A Zn atom (bonded to 4 O; 3.68 Å from the defect) at an O vacancy (charge 0; the missing O was bonded to 2 Ga and 1 Zn; nearest metals Zn at 1.5 Å, Ga at 1.9 Å, Ga at 2.4 Å, Ga at 2.9 Å and Zn at 3.2 Å) in amorphous gallium-zinc oxide (1:2 Ga:Zn) was studied in r2SCAN (remark: not checked against measurements; a learned potential made the glass; includes a lasting rearrangement of the glass; with the core hole its sign may differ), where its initial-state Zn 1s core-level binding energy shift relative to the Zn average in the defect-free film equals 0.07 eV and its ΔEB(Zn 1s, initial state) with respect to the same site in the defect-free cell equals 0.16 eV.
A Zn atom (bonded to 4 O; 3.24 Å from the defect) at an O vacancy holding one H (charge +1; as H on metal; the missing O was bonded to 3 Ga; nearest metals Ga at 1.6 Å, Ga at 2.2 Å, Ga at 2.7 Å, Zn at 3.2 Å and Ga at 3.5 Å) in amorphous gallium-zinc oxide (2:1 Ga:Zn) was studied in r2SCAN (remark: not checked against measurements; a learned potential made the glass; without the cell's charged background, about 0.2 eV higher per unit of positive charge; with the core hole its sign may differ), where its initial-state Zn 1s core-level binding energy shift relative to the Zn average in the defect-free film equals -0.29 eV and its ΔEB(Zn 1s, initial state) with respect to the same site in the defect-free cell equals -0.05 eV.
A Zn atom (bonded to 4 O; 3.54 Å from the defect) at interstitial H (charge +1; as a hydroxyl; nearest metals Zn at 2.4 Å, Zn at 2.4 Å, Zn at 2.5 Å, Zn at 2.6 Å and In at 2.8 Å) in amorphous In-Zn oxide (In:Zn = 1:2) was studied in r2SCAN (remark: not checked against measurements; a learned potential made the glass; without the cell's charged background, about 0.2 eV higher per unit of positive charge; with the core hole its sign may differ), where its initial-state Zn 1s core-level binding energy shift relative to the Zn average in the defect-free film equals 0.13 eV and its ΔEB(Zn 1s, initial state) with respect to the same site in the defect-free cell equals 0.00 eV.
A Zn atom (bonded to 4 O; 2.64 Å from the defect) at interstitial H (charge -1; as a hydroxyl; nearest metals Zn at 2.4 Å, Zn at 2.4 Å, Zn at 2.5 Å, Zn at 2.6 Å and Zn at 2.6 Å) in amorphous In-Zn oxide (In:Zn = 1:5) was studied in r2SCAN (remark: not checked against measurements; a learned potential made the glass; it may ionize in a larger cell; metals trap two of the electrons, and in HSE06 such forms are almost never as stable as charge +1; includes a lasting rearrangement of the glass; without the cell's charged background, about 0.2 eV higher per unit of positive charge; with the core hole its sign may differ), where its initial-state Zn 1s core-level binding energy shift relative to the Zn average in the defect-free film equals 0.04 eV and its ΔEB(Zn 1s, initial state) with respect to the same site in the defect-free cell equals 0.35 eV.
A Zn atom (bonded to 3 O; to 4 O without the defect; 2.67 Å from the defect) at an O vacancy holding one H (charge +1; as H on metal; the missing O was bonded to 4 Zn; nearest metals Zn at 1.9 Å, Zn at 2.0 Å, Zn at 2.1 Å, Zn at 2.7 Å and Zn at 3.4 Å) in amorphous indium-zinc oxide (1:3 In:Zn) was studied in r2SCAN (remark: not checked against measurements; a learned potential made the glass; without the cell's charged background, about 0.2 eV higher per unit of positive charge; with the core hole its sign may differ), where its initial-state Zn 1s core-level binding energy shift relative to the Zn average in the defect-free film equals 1.08 eV and its ΔEB(Zn 1s, initial state) with respect to the same site in the defect-free cell equals 1.21 eV.
A Zn atom (neighbours O at 1.83, 1.86 and 1.91 Å; nearest metal Ga at 2.94 Å; 2.4 Å from the defect) at an O vacancy (charge +2; the missing O was bonded to 4 Zn; nearest metals Zn at 2.3 Å, Zn at 2.4 Å, Zn at 2.4 Å, Zn at 3.3 Å and Zn at 3.4 Å) in InGaZnO4 in the amorphous state was studied in r2SCAN (remark: not checked against measurements; a learned potential made the glass; without the cell's charged background, about 0.2 eV higher per unit of positive charge; with the core hole its sign may differ), where its initial-state Zn 1s core-level binding energy shift relative to the Zn average in the defect-free film equals 0.60 eV and its ΔEB(Zn 1s, initial state) with respect to the same site in the defect-free cell equals 0.99 eV.
Within r2SCAN, a Zn atom (bonded to 4 O; 3.56 Å from the defect) at an O vacancy with one H 2.4 Å away (charge -1; as H on metal; the missing O was bonded to 4 Zn; the metals nearest to the vacant site are Zn at 1.6 Å, Zn at 1.6 Å, Zn at 1.8 Å, Zn at 2.3 Å and Zn at 3.2 Å) in amorphous gallium-zinc oxide (1:5 Ga:Zn) (remark: not checked against measurements; a learned potential made the glass; the structure isn't a minimum in HSE06; it may ionize in a larger cell; metals trap two of the electrons, and in HSE06 such forms are almost never as stable as charge +1; without the cell's charged background, about 0.2 eV higher per unit of positive charge; with the core hole its sign may differ) is found to have an initial-state Zn 1s core-level binding energy shift relative to the Zn average in the defect-free film of 0.12 eV and a ΔEB(Zn 1s, initial state) with respect to the same site in the defect-free cell of -0.01 eV.
Within r2SCAN, a Zn atom (bonded to 4 O; 3.59 Å from the defect) at an O vacancy (charge 0; the missing O was bonded to 1 In, 1 Ga and 2 Zn; nearest metals Zn at 1.8 Å, In at 1.9 Å, Zn at 1.9 Å, Ga at 2.5 Å and Zn at 3.4 Å) in amorphous mixed oxide of indium, gallium and zinc in the atomic proportions 1:1:2 (remark: not checked against measurements; a learned potential made the glass; with the core hole its sign may differ) is found to have an initial-state Zn 1s core-level binding energy shift relative to the Zn average in the defect-free film of -0.38 eV and a ΔEB(Zn 1s, initial state) with respect to the same site in the defect-free cell of -0.06 eV.
A Zn atom (bonded to 5 O; to 4 O without the defect; 3.44 Å from the defect) at an O vacancy holding one H (charge +1; as H on metal; the missing O was bonded to 3 In; nearest metals In at 1.7 Å, In at 2.0 Å, In at 3.3 Å, Zn at 3.5 Å and In at 3.6 Å) in amorphous In-Zn oxide (In:Zn = 2:1) was studied in r2SCAN (remark: not checked against measurements; a learned potential made the glass; includes a lasting rearrangement of the glass; without the cell's charged background, about 0.2 eV higher per unit of positive charge; with the core hole its sign may differ), where its initial-state Zn 1s core-level binding energy shift relative to the Zn average in the defect-free film equals 0.17 eV and its ΔEB(Zn 1s, initial state) with respect to the same site in the defect-free cell equals -0.46 eV.
A Zn atom (bonded to 4 O; 2.44 Å from the defect) at interstitial H (charge +1; as a hydroxyl; nearest metals Zn at 2.4 Å, Ga at 2.5 Å, In at 2.7 Å, In at 2.7 Å and In at 3.0 Å) in amorphous mixed oxide of indium, gallium and zinc in the atomic proportions 5:1:6 was studied in r2SCAN (remark: not checked against measurements; a learned potential made the glass; includes a lasting rearrangement of the glass; without the cell's charged background, about 0.2 eV higher per unit of positive charge; with the core hole its sign may differ), where its initial-state Zn 1s core-level binding energy shift relative to the Zn average in the defect-free film equals -0.02 eV and its ΔEB(Zn 1s, initial state) with respect to the same site in the defect-free cell equals 0.02 eV.
A Zn atom (bonded to 4 O; 3.96 Å from the defect) at an O vacancy holding two H (charge 0; as two H on metals; the missing O was bonded to 2 Ga and 1 Zn; nearest metals Ga at 1.8 Å, Ga at 1.9 Å, Zn at 2.5 Å, Ga at 2.6 Å and Zn at 3.2 Å) in amorphous mixed oxide of indium, gallium and zinc in the atomic proportions 1:3:6 was studied in r2SCAN (remark: not checked against measurements; a learned potential made the glass; with the core hole its sign may differ), where its initial-state Zn 1s core-level binding energy shift relative to the Zn average in the defect-free film equals 0.22 eV and its ΔEB(Zn 1s, initial state) with respect to the same site in the defect-free cell equals 0.05 eV.